Simulation summary

[RPBE] trigonal Bi4InTe7 in P-3m1, (0001) facet: energy of adsorption of CO (GGA-RPBE) = -0.01 eV
[DFT (r2SCAN)] monoclinic Mg5Zn4O9 in C2/m: shear modulus G = 97 GPa, Young's modulus of elasticity = 247 GPa
[hybrid DFT (HSE06)] CsBe2ScAl6V2O18 in R-3m: calculated smallest direct band-gap energy Eg,dir = 4.41 eV
[DFT (r2SCAN)] GdZr2N3 in P-3m1: shear modulus G = 153 GPa, Young's modulus of elasticity = 375 GPa
[DFT (r2SCAN)] hexagonal Fe5Pd in P6/mmm: ΔEf = 0.35 eV per atom
[r2SCAN+rVV10] orthorhombic ordered Mg0.5Zn0.5Se in Pmn2_1: volume per atom = 24.2 Å³ per atom
[r2SCAN+U] triclinic Mg11Mo12O48 in P-1: net spin moment = 0.00 μB per atom
[DFT (r2SCAN)] NaBa4Lu3H6O6 in R-3: bulk modulus B = 67 GPa
[DFT (r2SCAN)] PbNb8O21 in P2/c, (100) surface: IP = 5.61 eV
[r2SCAN+U+rVV10] Cr12Ge6O27Cl4F2 in C2: net spin moment = 0.00 μB per atom
[RPBE] Pd2Cd3 in P2/m (remark: relaxed again to a volume 10% larger than its try's): Ead of H using RPBE = -0.08 eV
[DFT (r2SCAN)] orthorhombic CoNi2 in Cmcm, (310) facet: work function Φ = 4.83 eV
[hybrid DFT (HSE06)] orthorhombic Ti2GeO6 in Ibam: calculated band gap = 5.62 eV
[r2SCAN+rVV10] orthorhombic Sr2Ga2Se5 in Pbca: bulk modulus B = 40 GPa
[DFT (r2SCAN)] orthorhombic Cs3TaO4 in Pnma: EST(h⁺) = 0.55 eV, self-trapped hole (STH) level above Ev = 1.33 eV
[r2SCAN+rVV10] hexagonal NaSnP in P6_3mc: ΔEf = -0.39 eV per atom